The neutral point defect B_{Ni} in tetragonal B2Cr2Ni (space group P4/mbm, No. 127) (cell size N_atoms = 40) was studied in AM05, where its DOS within ~0.4 eV of E_F equals 0.732 states/eV per atom. Within PBEsol+DMFT, the neutral point defect Ni_{Mg} in tetragonal MgNi9Sb2 (space group P4/mmm, No. 123) (cell size N_atoms = 48) is found to have a maximum dynamically screened moment of a d shell in the paramagnetic state of 0.425 μB and a maximum instantaneous local moment of a d shell of 1.049 μB. Within DFT (PBEsol), the point defect Co_{Fe} (site 4 of 5) in monoclinic Fe7Ni2Pt3 (space group P2/m, No. 10) (1 of 14 replaced) is found to have a lattice parameter a of 5.144 angstrom, a unit-cell edge length b of 3.675 angstrom, a c-axis length of 8.178 angstrom, a ⟨d_NN⟩ (dopant site, 12-fold coordination) of 2.568 angstrom and a change in average atomic volume of -0.143 %. Within DFT-LDA, the cubic CuPtTaZn(110) surface (space group F-43m, No. 216) (film thickness 17.4 Å) is found to have an E_vac − E_F of 4.96 eV.